Computed values

| Formula | Space group | Case | Method | Remark | Result |
|---|---|---|---|---|---|
| gaseous Mg(OAc)2 | - | name: bis(acetato)magnesium | ωB97M-V without VV10//ωB97X-D3(BJ) | not checked against measurements | orientationally averaged static electronic polarizability 11.1 Å³ |
| the reaction Co(CO)(NO)* → Co(NO)* + CO* on Co/Si-terminated CoSi(100) precovered with 15.4 Si per nm² | - | 1.17 nm² cell | harmonic transition-state theory on rev-vdW-DF2 | this method missed its lab check on clean surfaces' barriers; the surface itself rearranges | log10 of the reverse rate constant in s⁻¹ at 300 °C, per site at unit coverages 5.3 |
| amorphous SiO2 with 4.1 OH/nm² | - | reaction O-H* + Si(OH)(OtBu)3 → O-Si(OH)(OtBu)2* + tBuOH (Si(OH)(OtBu)3 = tris(tert-butoxy)(hydroxy)silane), supercell area of 1.45 nm² | optB88-vdW//r2SCAN+rVV10 | not checked against measurements; one patch of a glass that a learned potential made; the slab has a lower form | reaction energy to the adsorbed products, relative to the separated reactants -1.76 eV; energy of the separated products relative to the separated reactants -1.19 eV; energy cost of desorbing the volatile by-product 0.58 eV |
| cluster of 2 Nb atoms on a 1L h-BN sheet | - | lowest-energy structure found, unreacted with the surface | DFT (PBEsol) | the same calculation in r2SCAN+rVV10 missed its lab check | island binding energy per atom with respect to well-separated adatoms (> 0 if bound) 2.27 eV; ΔE for detaching one adatom to infinite separation on the surface 4.54 eV; E_form per atom (vs. bulk metal) 4.32 eV |
| bare Mo(110) surface | - | MoCl5 adsorbed on a full inhibitor layer of ethanol (bound by EtOH → C2H5O* + ½ H2; 5.9 per nm²), supercell area of 1.54 nm² | r2SCAN+rVV10 | not checked against measurements; the adsorbed precursor is ionized, so this holds only at about one per cell | molecular adsorption energy, E(surface + molecule) − E(surface) − E(molecule) -2.65 eV |
| isolated neutral O–Ta diatomic system | - | most stable electronic state found, E = 0 for the dissociated atoms | scalar-relativistic ωB97M-V | not checked against measurements | interaction energy ΔE_int at 0.5 Å 855.3 eV; interaction energy ΔE_int at 0.6 Å 466.4 eV; interaction energy ΔE_int at 0.7 Å 258.1 eV |
| glassy InGaZnO4 | - | Zn atom (neighbours O at 1.88, 1.92, 1.96 and 2.02 Å; H at 1.98 Å; nearest metal Zn at 3.04 Å; 1.98 Å from the defect) at interstitial H (charge 0; as H on metal; nearest metals Zn at 2.0 Å, Ga at 2.3 Å, Ga at 2.5 Å, Zn at 2.6 Å and Zn at 2.7 Å) | HSE06 on r2SCAN geometries | a learned potential made the glass; the structure isn't a minimum in HSE06; the isotropic part lacks core polarization; this form is never the stable one in HSE06 | ⁶⁷Zn isotropic hf coupling -44.7 MHz; smallest-magnitude principal component of the zinc-67 hyperfine interaction -35.5 MHz; intermediate-magnitude ⁶⁷Zn A-tensor principal component -45.0 MHz; largest-magnitude ⁶⁷Zn A-tensor principal component -53.6 MHz |
| rock salt Al0.67Sc0.33N with Y on 4.17% of the cation sites | - | stress-free, one quasi-random Al30Sc16Y2N48 cell | DFT (PBEsol) | the same calculation in r2SCAN+rVV10 missed its lab check | energy relative to the wurtzite-type (B4) structure 56.2 meV per formula unit |
| ClF3 adsorbate on a bare β-Ga2O3(010) slab | - | coverage 0.73 per nm², reacted: split into Cl (on O) and 3 × F (on Ga), 3 Cl-F bonds opened | rev-vdW-DF2//r2SCAN+rVV10 | not checked against measurements; the surface is metastable, as it has a lower form; other products may be lower | adsorption energy of the reacted state relative to the gas-phase molecule (negative if exothermic) -5.50 eV |
| gaseous CoCl(tmeda) | - | name: chloro(tetramethylethylenediamine)cobalt | ωB97M-V without VV10//ωB97X-D3(BJ) | - | μ 9.03 D |
| aqueous acid attack by H3O⁺ on cluster-modeled low-k organosilicate (Si(OSiH3)2(CH3)-OSiH3) with hydrolytic Si-O bond rupture | - | 1 M etchant, 3 more waters treated explicitly, associative channel | r2SCAN-D4/SMD//B3LYP-D4 | this method missed its lab check; probably too high, as the hydronium must stay beside the bond | free energy of the pre-reaction complex with respect to the isolated reactants at 25 °C 40.0 kJ/mol; G_rel of the Si–O bond-forming, H-transfer transition state TS1 (25 °C, zero at separated reactants) 95.1 kJ/mol; ΔG(separated reactants → intermediate adduct) at 25 °C 87.4 kJ/mol; ΔG‡(TS2) with respect to the separated reactants for Si–O bond scission at 25 °C 93.2 kJ/mol; G(product complex) − G(separated reactants) at 25 °C 55.9 kJ/mol |
| tantalum nitride (TaN) | P-6m2 | WC-type crystal, 1D strain normal to (11-20), transverse cell dimensions held constant | r2SCAN meta-GGA | - | length of the most stretched Ta–N bond at 15% tensile strain 2.381 Å; length of the most stretched Ta–N bond at 18% tensile strain 2.416 Å; length of the most stretched Ta–N bond at 21% tensile strain 2.451 Å; length of the most stretched Ta–N bond at 24% tensile strain 2.488 Å; length of the most stretched Ta–N bond at 27% tensile strain 2.526 Å; length of the most stretched Ta–N bond at 30% tensile strain 2.564 Å |
| gas-phase ion-pair formation e⁻ + ReO(NMe2) → Re(NMe2)⁺ + O⁻ + e⁻ | - | - | r2SCAN-D4//ωB97X-D3(BJ) | not checked against measurements; a ground state's spin is unsure | thermochemical reaction threshold ΔE(0 K) 12.34 eV |
| amorphous Si3N4 with 4.3 NH2 and 4.3 NH per nm² | - | etch step (*N)3Si(NH2) + HF(g) + H2O(g) → (*N)2SiF(NH2) + *NH + H2O(g) (HF breaking the Si-N back bond, with H2O as the proton's relay), at the Si that starts bonded to N at 1.72, N at 1.75, N at 1.77 and N at 1.77 Å, whose 1.77 Å bond breaks, 1.16 nm² cell | r2SCAN+rVV10 | one patch of a glass that a learned potential made; one site of one small amorphous model; the surface is metastable, as it has a lower form | HOMO level of the slab before the etch step (E_vac = 0) -4.52 eV; vacuum-aligned LUMO level of the starting slab -0.78 eV |
| bare Cu(111) | - | C atom (in C6H15InN; bonded to 2 H and 2 C) of reacted (3-dimethylaminopropyl)dimethylindium (split into C6H15InN (on Cu) and CH3 (on Cu)), coverage 1.14 per nm² | r2SCAN on r2SCAN+rVV10 geometries | other products may be lower | ground-state Bader charge of C 0.07 e; q_Bader(C) with the core hole (hole charge included) -1.07 e; adsorbate's uptake of Bader electrons in response to core ionisation (overstates the charge transfer) 0.59 |
| wurtzite AlN with Mg on 25% of the cation sites and Ta on 12.5% of the cation sites | - | (0001) film at +2% biaxial strain, one quasi-random Al30Mg12Ta6N48 cell, uniform polarization reversal through the layered hexagonal structure | DFT-LDA | the same calculation in r2SCAN+rVV10 missed its lab check; real films switch at far lower fields | intrinsic E_c from the steepest slope of the path (forward) 8.1 MV/cm; ideal coercive field from the steepest point of the switching energy profile, backward 7.2 MV/cm |
| scission of surface-bound Ru(CO)4 into surface-bound Ru(CO)3 and CO on Ru(0001) predosed with O to 7.9 atoms/nm² | - | A = 1.02 nm² | rev-vdW-DF2 | this method puts whole depositions too far uphill | reaction energy with each species adsorbed separately -0.07 eV |
| a free-standing (111) film of 5 cation layers cut from cubic P-43m HfO2 | - | with 4 H2O taken up on each face per 44 Å² cell | r2SCAN on r2SCAN+rVV10 geometries | not checked against measurements; the film left that phase as it relaxed, and what it became depends on the search | surface excess energy per unit area relative to the parent crystal and gaseous H2O at 0 K, averaged over both sides -0.502 J/m²; E − E_ref (ref.: bulk monoclinic P21/c with isolated H2O at 0 K) 37.3 meV per cation |
| Si | Fd-3m | (100) surface, 19.0 Å slab, relaxed in the 1×1 cell, cut between atomic planes 1.36 Å apart, for the Si atom 1.18 Å below the outermost atom | r2SCAN meta-GGA | - | outward relaxation relative to the bulk-terminated position 0.02 Å; displacement parallel to the surface from the ideal bulk site 0.01 Å; partial charge from Bader analysis -0.10 e; minimum Si-Si distance 2.358 Å |
| first transition state in the aqueous cleavage of the Si-C bond of Si(OH)3-CH3 (a cluster model of a low-k organosilicate) by F⁻ | - | 3 further explicit waters, etchant at 1 mol/L, associative path; at this point: Si-F forms | ωB97M-V/SMD//B3LYP-D4 | - | Si(central)–C(leaving) Wiberg index 0.78; net atomic charge of the silicon centre from intrinsic atomic orbitals 1.82 e; IAO charge on the leaving C -0.93 e; WBI of the forming Si–F bond 0.22 |
| In3AlAs4 | P-43m | hydrogen in an interstitial position, chemically ordered alloy | HSE06 hybrid DFT | - | shortest H–As separation, defect charge +1 1.55 Å; shortest H–Al separation, defect charge -1 1.69 Å |
| In-Ga-Zn oxide (amorphous, 3:1:1 metal atomic ratio) | - | O atom (bonded to 2 In and 1 Ga; 3.06 Å from the defect) at an O vacancy (charge +2; the missing O was bonded to 3 In; nearest metals In at 2.2 Å, In at 2.2 Å, In at 2.7 Å, In at 3.4 Å and In at 3.6 Å) | r2SCAN meta-GGA | such values missed their lab check; a learned potential made the glass; includes a lasting rearrangement of the glass | ¹⁷O quadrupole coupling constant (C_Q) 5.14 MHz; quadrupolar asymmetry 0.41 |
| Pbcn-phase HfO2 with Fe substituting 12.5% of the cations, compensated by O vacancies at 3.12% of O sites | - | zero external stress, random alloy modelled by one Hf28Fe4O62 SQS | r2SCAN meta-GGA | not checked against measurements | shortest cell edge in the pseudocubic setting 4.891 Å; middle pseudocubic lattice parameter 5.202 Å; longest pseudocubic lattice constant 5.686 Å |
| bare TiN(100) | - | C atom (bonded to 3 H and N; one of 4 alike) of intact adsorbed SiMe2(NMe2)2, coverage 0.86 per nm² | PBEsol ΔSCF on r2SCAN+rVV10 geometries | its lab check passed, but had no case like this; the hole is probably overscreened in this small cell | C 1s binding energy (referenced to the Fermi level, calibrated to one measured line) 286.95 eV |
| Si-C cleavage by HF(aq) in Si(OH)F2-CH2SiH3 (cluster model for SiC or SiCO) | - | 1 M etchant, 3 more waters treated explicitly, associative channel | r2SCAN-D4/SMD//B3LYP-D4 | this method missed its lab check | free energy of the pre-reaction complex with respect to the isolated reactants at 25 °C 16.3 kJ/mol; first transition-state Gibbs energy referenced to infinitely separated reactants (silicon–fluorine bond formation and 2 hydrogen transfers, 25 °C) 45.0 kJ/mol; ΔG(separated reactants → intermediate adduct) at 25 °C 19.7 kJ/mol; Gibbs free energy of TS2 (Si–C bond cleavage with H transfer) relative to the separated reactants at 25 °C 131.0 kJ/mol; G(product complex) − G(separated reactants) at 25 °C -62.7 kJ/mol |
| Cu3Al | Pmmn | isolated 0.21 nm thick (100) slab, a < b, 1 atomic layer thick, transport along [001] at 300 K | RPBE on rescaled r2SCAN geometries | not checked against measurements | conductance per unit width in the ballistic limit (Fermi energy shifted by -0.2 eV) 3.60 G₀/nm; conductance per unit width in the ballistic limit (Fermi energy shifted by -0.1 eV) 3.82 G₀/nm; conductance per unit width in the ballistic limit (Fermi energy shifted by +0.1 eV) 4.06 G₀/nm; conductance per unit width in the ballistic limit (Fermi energy shifted by +0.2 eV) 4.20 G₀/nm |
| polar dissociation of an isolated AuCl(NH3) molecule to AuCl⁻ and NH3⁺ by electron impact | - | - | PBE0-D3(BJ)//ωB97X-D3(BJ) | not checked against measurements | thermochemical reaction threshold ΔE(0 K) 9.89 eV |
| In-Ga-Zn oxide (amorphous, 2:1:1 metal atomic ratio) | - | O atom (bonded to 1 In and 3 Zn at 1.88 to 2.30 Å), pristine, quenched model 6 | r2SCAN with semicore states | such values missed their lab check; a learned potential made the glass | ¹⁷O quadrupole coupling constant (C_Q) -1.58 MHz |
| surface-bound SiO on silicon-terminated tetragonal MoSi2(112) | - | - | detailed balance with unit sticking on RPBE//rev-vdW-DF2 | the same calculation in rev-vdW-DF2 missed its lab check on binding energies; the surface itself rearranges | log10 k_des(200 °C) in s⁻¹ -4.0; log10 k_des(300 °C) in s⁻¹ -0.4; log10 k_des(400 °C) in s⁻¹ 2.0 |
| vacuum-separated ZrO2 (100) slab containing 12 cation planes and constructed from the tetragonal structure (space group P42/nmc) | - | indexed with a = 3.6 Å, b = 3.6 Å, c = 5.2 Å, no adsorbates | r2SCAN+rVV10 | the same calculation in HSE06 missed its lab check; the k-mesh can miss a band edge | IE from the bulk valence band edge (two-face mean) 6.21 eV |
| the transition state of the gas-phase addition MoO2Cl2 + N2H4 → MoO(NH2NH)(OH)Cl2 | - | singlet path | ωB97X-D3(BJ) | - | imaginary-mode wavenumber (magnitude) 1505 cm^-1; net charge of the first reactant fragment from Hirshfeld population analysis -0.20 e |
| HCl on Si/Ti-terminated Ti5Si3(0001) | - | - | rev-vdW-DF2 | the program warned about an electronic state | change in zero-point energy upon adsorption 0.04 eV; net QTAIM charge on the adsorbate -0.03 e; adsorbate-induced work function change, one adsorbate per 1.44 nm² -0.32 eV; largest harmonic frequency of the adsorbed species 2685 cm^-1 |